Simulation summary

[DFT-r2SCAN] YFeCo in Imma: density ρ = 7.00 g/cm^3, E_hull (compound itself excluded from the hull) = 72 meV/atom, cohesive energy per atom = 4.58 eV atom⁻¹, electronic density of states at the Fermi level N(EF) = 0.51 per eV per atom
[DFT-r2SCAN] BaAu3Sb in Cmcm, no. 63: density ρ = 11.03 g/cm^3, E_hull (compound itself excluded from the hull) = 29 meV/atom, cohesive energy per atom = 3.59 eV atom⁻¹, electronic density of states at the Fermi level N(EF) = 0.29 per eV per atom
[DFT-r2SCAN] K6MgCl8 in Fm-3m, no. 225: density ρ = 1.90 g/cm^3, E_hull (compound itself excluded from the hull) = 14 meV/atom, cohesive energy per atom = 3.37 eV atom⁻¹
[DFT-r2SCAN] Mn5Co6Ge in P-3m1, no. 164: density ρ = 8.46 g/cm^3, E_hull (compound itself excluded from the hull) = 46 meV/atom, cohesive energy per atom = 4.20 eV atom⁻¹, electronic density of states at the Fermi level N(EF) = 0.56 per eV per atom